Crystal & Symmetry & Method & Hole conductivity effective mass (directional harmonic mean) [mₑ] \\
\hline
Nb2Co2GaP & I-42d, tetragonal & GGA-PBEsol & 0.333 \\